We ran HSE06 on r2SCAN+rVV10 geometries on a free-standing (110) slab of monoclinic (P21/c) ZrO₂ with 5 cation layers (bare surfaces) (remark: not checked against measurements) and found that its surface energy per unit area (mean of both faces) is 1.59 J/m2, its energy with respect to the bulk monoclinic (P21/c) phase is 764.0 meV per cation and its absolute vacuum-level difference between the two surfaces is 0.03 eV.